Computed values

CdTe (cadmium telluride) in P6422 | optB88-vdW (remark: doubtful: the cell's symmetry or starting geometry may have kept it from a lower structure) | bulk modulus 39 GPa; vs measured: CdTe (cubic, F-43m): bulk modulus = 42.4 GPa (298 K)